Ta₆V₇ (space group R-3m), (10-11)-oriented surface, 12.8-Å-thick slab; HSEsol (remark: doubtful: it includes the strain energy of another functional's geometry); E_surf: 3.14 J m-2
ZnVO3 (space group P-1), (001) surface, 10.0 Å film; HSE06 hybrid DFT; E_surf: 0.49 J m-2